Calculated properties

Measurements on SiC (6H, P63mc) at ambient pressure find a band gap of 3.0 eV (indirect). With HSE06 hybrid DFT, we obtain for 6H-silicon carbide (P6₃mc, #186) (at 2.5 gigapascals) a calculated energy gap of 2.94 eV. Calculations on ordered AlP₀.₂₅As₀.₇₅ (Pmm2, #25) (-4.5% [001] uniaxial strain, lateral dimensions fixed) with evGW@r²SCAN yield a calculated energy gap of 1.92 eV. Calculations on half-Heusler IrTiAs ((001) biaxial strain, ε = -1%) with HSE06 hybrid DFT yield a calculated energy gap of 1.60 eV. With HSE06 hybrid DFT, we obtain for PbCa₄O₅ (I4/m, #87) (remark: doubtful: the cell's symmetry or starting geometry may have kept it from a lower structure) a calculated energy gap of 3.48 eV. With B3LYP, we obtain for H₄NBr phase III (remark: doubtful: the step to a band edge, which was taken from another method's bands, may not hold here) a calculated energy gap of 5.89 eV. Calculations on In4Sb3P (Cm) (+2% uniaxial strain along [001]) with BEEF-vdW yield a calculated energy gap of 0.00 eV. Calculations on AlGaIn₃N₅ (R3m, #160) ((101̄0) biaxial strain, ε = -3%) with HSE06 hybrid DFT yield a calculated energy gap of 1.35 eV. Calculations on Zn₃Mg₂Ca (P4/mmm, #123) with HSE06 hybrid DFT yield a calculated energy gap of 0.00 eV. Calculations on Cr₃VMo₂Nb₂C₄ (I4mm, #107) with TPSS yield a calculated energy gap of 0.00 eV. With evGW0@r²SCAN, we obtain for PdTeO3 (P21/m) (+1% biaxial strain in the (001) plane, other dimensions held) a calculated energy gap of 2.10 eV. With GAM, we obtain for BiIn₂LiS₂ (I4̄m2, #119) a calculated energy gap of 0.00 eV. Experiment gives MoTe2 (P63/mmc) a band gap of 1.04 eV (unstrained, layered flake in photodetector). With HSE06 hybrid DFT, we obtain for 2H-molybdenum ditelluride (P6₃/mmc, #194) ((0001) biaxial strain, ε = -1%) a calculated energy gap of 1.21 eV. Experiment gives GaAs (F-43m) a band gap of 1.43 eV (bulk). Calculations on gallium arsenide (Cmc2₁, #36) with optPBE-vdW yield a calculated energy gap of 0.00 eV. Calculations on NbTaSi₃C₅ (P3m1, #156) with PBEsol+DMFT yield a calculated energy gap of 0.00 eV. Calculations on GaCa₃N₃ (P4/mmm, #123) with r2SCAN meta-GGA yield a calculated energy gap of 0.00 eV. Calculations on Hg4SeTe3 (R-3m) with HISS yield a calculated energy gap of 0.00 eV. Calculations on Zn₂GeSiSb₄ (I4̄2m, #121) with r2SCAN meta-GGA yield a calculated energy gap of 0.00 eV. Calculations on Sc3SbS3 (Cm) with rMS-RPBEl yield a calculated energy gap of 1.17 eV. In the lab, Bi2O3 (P21/c) at ambient pressure shows a band gap of 2.8 eV (approximate). Calculations on alpha-bismuth oxide (at 15 gigapascals) with HSE06 hybrid DFT yield a calculated energy gap of 2.84 eV. Calculations on MnK₂Cl₄Br₂ (I4/mmm, #139) ((001) biaxial strain, ε = -1.2%) with HSE06 hybrid DFT yield a calculated energy gap of 1.36 eV. Calculations on WV (Fd3̄m, #227) (under biaxial strain of +1.5% in the (111) plane, other dimensions fixed) with WC yield a calculated energy gap of 0.00 eV. With optB88-vdW, we obtain for W₂NbS₄Te₂ (Cm, #8) (at 1.5 gigapascals) a calculated energy gap of 0.00 eV. Calculations on ZnCoPb₂O₂Se₂ (P3m1, #156) with DFT (PBEsol) (remark: not the ground state) yield a calculated energy gap of 0.00 eV. In the lab, YVO4 (I41/amd) shows a band gap of 3.8 eV. With RS-DDH, we obtain for YVO4 (I41/amd) a calculated energy gap of 5.06 eV. Calculations on Ti₂ZrLuP₂ (I4mm, #107) with optB88-vdW yield a calculated energy gap of 0.00 eV. With r2SCAN meta-GGA, we obtain for Ag₄Lu₃LaO₄ (I4mm, #107) a calculated energy gap of 0.00 eV. Calculations on Li₂NaRbS₂ (P4mm, #99) with HSE06 hybrid DFT yield a calculated energy gap of 3.33 eV. With HSE06 hybrid DFT, we obtain for ordered Sr₁.₇₅Ca₀.₂₅P (R3m, #160) a calculated energy gap of 0.00 eV. Calculations on CdGaInO₄ (R3m, #160) (in the InGaZnO₄ lattice) with HSE06 hybrid DFT yield a calculated energy gap of 2.69 eV. Calculations on In₂TlCsI₄ (P2/m, #10) (uniaxial strain ∥ [010]: -1%) with HSE06 hybrid DFT yield a calculated energy gap of 2.64 eV. With QSGW, we obtain for AuSbF6 (R-3) a calculated energy gap of 5.22 eV. Calculations on ordered Sn₀.₂Si₀.₈ (C2/m, #12) with DFT-LDA yield a calculated energy gap of 0.19 eV.